At the DFT (PBE) level, Al2AsSb (space group P3m1) shows a formation enthalpy of -0.28 eV per atom.